compound & symmetry & system & theory & result \\
\hline
orthorhombic ordered Sn$_{0.4}$Ge$_{0.2}$Si$_{0.4}$ & Imm2 & - & PET-OMAD-S (machine-learned potential) & V/N 25.8 Å3/atom \\
trigonal BeCdSSe & P3m1 & - & MACE-MPA-0 (machine-learned potential) & K$_{0}$ 58 GPa \\
orthorhombic AgK$_{2}$NbS$_{4}$ & Fddd & - & r²SCAN+rVV10 & direction-averaged hole mass m$_{h}$ (harmonic mean) 1.433 m0 \\
trigonal MgO$_{3}$Zn$_{2}$ & P3m1 & ε$_{biax}$ = -1.5% in the (10$\bar{1}$0) plane & PBE & length of lattice vector c 15.51 Å; crystallographic density D$_{x}$ 4.627 g/cm^3; nearest-neighbor distance averaged over all atoms 1.988 Å; minimum first-shell coordination distance d$_{min}$ of Zn 1.993 Å; distance from Zn to its farthest first-shell neighbor 2.012 Å; (10$\bar{1}$0) out-of-plane strain 1.547 % \\